Crystal  Symmetry  System  Method  Remark  Result
InGa2P3  Cmc21  +1.2% biaxial strain in the (100) plane  DSH  -  computed min. direct gap 2.095 eV
ordered ZnSe0.125Te0.875  P3m1, No. 156  -3% biaxial strain in the (10-10) plane, other dimensions held  GW (G0W0 from r²SCAN)  -  computed min. direct gap 1.857 eV
Na2AgP  Cmcm, No. 63  -  DSH  -  computed min. direct gap 1.470 eV
Pb4SnSe3Te2  R3m  -  DD-r²SCANH  doubtful: the cells may differ in a second way, such as a distortion that only some of them made, so their differences needn't come from the stated change  computed min. direct gap 0.793 eV
Ag5AlF8  C2/m, No. 12  -  PBEsol  -  computed min. direct gap 0.533 eV
RaSnO3  Pm-3m, No. 221  -  DD-r²SCANH  -  computed min. direct gap 3.144 eV
YCuOS  P4/nmm  on the lattice of YCuOSe  CAM-B3LYP  -  computed min. direct gap 5.502 eV
Mg6NPSb2  Fm-3m, No. 225  -  HSE06  -  computed min. direct gap 1.227 eV; orientationally averaged effective hole mass (harmonic average) 0.197 m_e
Sr2Sn  Fm-3m, No. 225  at 4 GPa  PBEsol+SOC  -  computed min. direct gap 0.225 eV
ordered ZnS0.4Te0.6  R3m, No. 160  -  HSEsol  -  computed min. direct gap 1.165 eV
ordered In0.75Al0.25Sb0.75As0.25  Pmm2, No. 25  -  r2SCAN  -  computed min. direct gap 0.285 eV
Zn4InGaO7  P63/mmc  -2.4% biaxial strain in the (0001) plane  PBEsol  -  computed min. direct gap 0.950 eV
Bi2S2Se  R-3m, No. 166  +1.6% uniaxial strain along [1-100]  CAM-B3LYP  -  computed min. direct gap 4.153 eV
ordered CaS0.5Se0.5  R3m, No. 160  -  vdW-DF3-opt1  -  computed min. direct gap 2.772 eV
Al4GaN5  Immm  -  WC  -  computed min. direct gap 3.392 eV
CsSnGaF6  P1, No. 1  -  SG4  -  computed min. direct gap 4.634 eV
BeGaAlSe4  I-4  -1.6% biaxial strain in the (001) plane  B3LYP+SOC  -  computed min. direct gap 2.898 eV; E_strained − E_unstrained 3.054 meV per atom; half-trace of the in-plane stress tensor (compression negative) -1.335 GPa
ordered Ge0.25Si0.75  P-4m2, No. 115  at 0.5 GPa  revPBE0  -  computed min. direct gap 1.923 eV
SrCdWMoO8  I-4, No. 82  -  DD-RSH-CAM+SOC  -  computed min. direct gap 5.969 eV
LiAuO2  Cmcm, No. 63  -  DD-r²SCANH  -  computed min. direct gap 3.481 eV
MgTiIrGa  F-43m  -  LC-ωPBE  -  computed min. direct gap 6.134 eV
Ga2Al2BP5  R3m, No. 160  on the lattice of Ga2Al2BAs5  HSE06  -  computed min. direct gap 1.344 eV
BaGa2Te4  P4/nbm, No. 125  on the lattice of BaIn2Te4  PBEsol+D3(BJ)  -  computed min. direct gap 0.647 eV
Hf2NbIrO8  Cmm2  -  DSH  -  computed min. direct gap 2.799 eV